Simulation summary

Within r²SCAN+rVV10, the reaction Si-O + HF → Si-F + H-O of one molecule with one Si-O bond in ordinary-density a-SiO₂ constructed with a bond-switching algorithm (at one 1.64 Å bond picked for a low product, with the attacked Si bonded to 4 O, and the leaving O to 2 Si at an angle of 143° to the bond, before the molecule comes) (remark: the glass is a bond-switching model) is found to have a Bader effective charge of the Si being attacked of 3.26 e and a Bader effective charge of the departing O atom of -1.63 e.
Within r²SCAN+rVV10, the reaction Si-H + NH3 → Si-NH2 + H2 of one molecule with one Si-H bond in hydrogenated amorphous silicon carbonitride (SiCN:H) with 39% H (modelled as Si36N22C28H54) (at one 1.49 Å bond picked as typical, with the attacked Si bonded to 2 H and 2 C, and the leaving H to 1 Si, in the product) (remark: the glass is a bond-switching model) is found to have a Bader effective charge of the Si being attacked of 2.85 e and a Bader charge on the N atom of the molecule of -1.63 e.
The reaction Si-N + NH3 → Si-NH2 + H-N of one molecule with one Si-N bond in amorphous SiOCN with 11% H (modelled as Si40O40N18C10H14) (at one 1.73 Å bond picked as typical, with the attacked Si bonded to 2 O, 1 N and 1 C, and the leaving N to 3 Si at angles of 116° and 118° to the bond, in the product) was studied in r²SCAN+rVV10 (remark: the glass is a bond-switching model; the attacked bond doesn't fully break), where its Bader effective charge of the Si being attacked equals 3.07 e, its Bader effective charge of the departing N atom equals -2.02 e, its Bader charge on the N atom of the molecule equals -1.49 e and its Bader charge of the transferred hydrogen equals 0.46 e.
Within r²SCAN+rVV10, the reaction Si-CH3 + H2 → Si-H + CH4 of one molecule with one Si-CH3 bond in organosilicate glass (SiCOH) with one methyl group to each Si (modelled as Si22C22O33H66) (at one 1.85 Å bond picked for a low product, with the attacked Si bonded to 3 O and 1 C, and the leaving C to 3 H and 1 Si at angles of 110°, 110° and 113° to the bond, at the transition state) (remark: the glass is a bond-switching model; other bonds change too) is found to have a Bader effective charge of the Si being attacked of 3.18 e, a Bader effective charge of the departing C atom of -0.48 e, a q_Bader(attacking H of the molecule) of -0.52 e and a Bader charge of the transferred hydrogen of 0.12 e.
The reaction Si-CH3 + H2O → Si-OH + CH4 of one molecule with one Si-CH3 bond in hydrogenated amorphous silicon-carbon alloy (a-SiC:H) with 42 at.% H (model composition Si₄₀C₄₄H₆₀) (at one 1.88 Å bond picked as typical, with the attacked Si bonded to 1 H and 3 C, and the leaving C to 3 H and 1 Si at angles of 109°, 111° and 115° to the bond, in the product) was studied in r²SCAN+rVV10 (remark: the glass is a bond-switching model), where its Bader effective charge of the Si being attacked equals 2.87 e and its Bader charge on the O atom of the molecule equals -1.44 e.
The reaction Si-O + H2O → Si-OH + H-O of one molecule with one Si-O bond in hydrogen-free a-SiOC containing 9 at.% carbon (Si₄₂C₁₀O₆₄ cell) (at one 1.68 Å bond picked for a low transition state and for a low product, with the attacked Si bonded to 3 O and 1 C, and the leaving O to 2 Si at an angle of 125° to the bond, at the transition state) was studied in r²SCAN+rVV10 (remark: the glass is a bond-switching model), where its Bader effective charge of the Si being attacked equals 3.11 e, its Bader effective charge of the departing O atom equals -1.55 e, its Bader charge on the O atom of the molecule equals -1.38 e and its Bader charge of the transferred hydrogen equals 0.68 e.
The reaction Si-Si + HF → Si-F + H-Si of one molecule with one Si-Si bond in amorphous SiOₓ with x = 1.75 (modelled as Si40O70) (at one 2.32 Å bond picked as typical, with the attacked Si bonded to 3 O and 1 Si, and the leaving Si to 3 O and 1 Si at angles of 104°, 114° and 115° to the bond, with the molecule beside it, before it reacts) was studied in r²SCAN+rVV10 (remark: the glass is a bond-switching model), where its Bader effective charge of the Si being attacked equals 2.54 e, its Bader effective charge of the departing Si atom equals 2.52 e, its Bader charge on the F atom of the molecule equals -0.80 e and its Bader charge of the transferred hydrogen equals 0.76 e.
The reaction Si-CH3 + NH3 → Si-NH2 + CH4 of one molecule with one Si-CH3 bond in porous organosilicate glass (SiCOH) with two methyl groups to three Si (modelled as Si27C18O45H54) (at one 1.84 Å bond picked as typical, with the attacked Si bonded to 3 O and 1 C, and the leaving C to 3 H and 1 Si at angles of 111°, 111° and 112° to the bond, in the product) was studied in r²SCAN+rVV10 (remark: the glass is a bond-switching model), where its Bader effective charge of the Si being attacked equals 3.24 e and its Bader charge on the N atom of the molecule equals -1.61 e.
Within r²SCAN+rVV10, the reaction Si-F + HCl → Si-Cl + HF of one molecule with one Si-F bond in fluorosilicate glass (SiOF) with 7 atomic percent fluorine (model composition Si₃₆F₈O₆₈) (at one 1.58 Å bond picked as typical, with the attacked Si bonded to F at 1.58, O at 1.60, O at 1.60 and O at 1.63 Å, and the leaving F to 1 Si, before the molecule comes) (remark: the glass is a bond-switching model) is found to have a Bader effective charge of the Si being attacked of 3.27 e and a Bader effective charge of the departing F atom of -0.84 e.
The reaction Si-CH3 + H2 → Si-H + CH4 of one molecule with one Si-CH3 bond in Si₃₀C₁₀O₅₅H₃₀ supercell representing OSG (SiCOH) with 1 terminal methyl per 3 Si (at one 1.83 Å bond picked for a low product, with the attacked Si bonded to 3 O and 1 C, and the leaving C to 3 H and 1 Si at angles of 110°, 111° and 112° to the bond, in the product) was studied in r²SCAN+rVV10 (remark: the glass is a bond-switching model), where its Bader effective charge of the Si being attacked equals 3.13 e and its q_Bader(attacking H of the molecule) equals -0.66 e.
The reaction Si-N + HF → Si-F + H-N of one molecule with one Si-N bond in Si₄₄N₆₂H₂₆ model of a-SiN:H with 20% hydrogen content (at one 1.86 Å bond picked for a low product, with the attacked Si bonded to 4 N, and the leaving N to 3 Si at angles of 120° and 128° to the bond, with the molecule beside it, before it reacts) was studied in r²SCAN+rVV10 (remark: the glass is a bond-switching model), where its Bader effective charge of the Si being attacked equals 3.06 e, its Bader effective charge of the departing N atom equals -2.28 e, its Bader charge on the F atom of the molecule equals -0.82 e and its Bader charge of the transferred hydrogen equals 0.72 e.
Within r²SCAN+rVV10, the reaction Si-O + H2 → Si-H + H-O of one molecule with one Si-O bond in phosphosilicate glass (PSG) with P:Si = 1:8 (Si₃₂P₄O₇₄ model) (single representative site in the absence of the molecule, bond length 1.62 Å, bond angle 148° at O, nearest neighbors 4 O for the attacked Si and 2 Si for the leaving O) (remark: the glass is a bond-switching model) is found to have a Bader effective charge of the Si being attacked of 3.28 e and a Bader effective charge of the departing O atom of -1.64 e.
The reaction Si-O + NH3 → Si-NH2 + H-O of one molecule with one Si-O bond in BPSG with an atomic ratio B:P:Si = 3:2:14 (modeled as Si₂₈B₆P₄O₇₅) (at one 1.65 Å bond picked for a low product, with the attacked Si bonded to 4 O, and the leaving O to 1 P and 1 Si at an angle of 137° to the bond, before the molecule comes) was studied in r²SCAN+rVV10 (remark: the glass is a bond-switching model), where its Bader effective charge of the Si being attacked equals 3.27 e and its Bader effective charge of the departing O atom equals -1.59 e.
The reaction Si-N + HF → Si-F + H-N of one molecule with one Si-N bond in silicon-rich amorphous SiN:H containing 13 at.% hydrogen (modeled as Si₅₂N₅₆H₁₆) (at one 1.79 Å bond picked for a low product, with the attacked Si bonded to 3 N and 1 Si, and the leaving N to 3 Si at angles of 111° and 128° to the bond, at the transition state) was studied in r²SCAN+rVV10 (remark: the glass is a bond-switching model; the highest of 2 saddles), where its Bader effective charge of the Si being attacked equals 1.87 e, its Bader effective charge of the departing N atom equals -2.11 e, its Bader charge on the F atom of the molecule equals -0.81 e and its Bader charge of the transferred hydrogen equals 0.57 e.
The reaction Si-O + H2O → Si-OH + H-O of one molecule with one Si-O bond in Na₂Si₂O₅ glass (at one 1.67 Å bond picked for a low product, with the attacked Si bonded to 4 O, and the leaving O to 2 Si and 1 Na at angles of 92° and 150° to the bond, at the transition state) was studied in r²SCAN+rVV10 (remark: a learned potential made the glass; other bonds change too), where its Bader effective charge of the Si being attacked equals 3.21 e, its Bader effective charge of the departing O atom equals -1.60 e, its Bader charge on the O atom of the molecule equals -1.47 e and its Bader charge of the transferred hydrogen equals 0.66 e.
Within r²SCAN+rVV10, the reaction Si-H + HF → Si-F + H2 of one molecule with one Si-H bond in a-Si:H (10% H, H₁₂Si₁₀₈ cell) (at one 1.49 Å bond picked for a low transition state, with the attacked Si bonded to H at 1.49, H at 1.49, Si at 2.30 and Si at 2.30 Å, and the leaving H to Si at 1.49 Å, the 2nd of 2 such, with the molecule beside it, before it reacts) (remark: a learned potential made the glass) is found to have a Bader effective charge of the Si being attacked of 1.42 e, a Bader effective charge of the departing H atom of -0.63 e, a Bader charge on the F atom of the molecule of -0.78 e and a Bader charge of the transferred hydrogen of 0.72 e.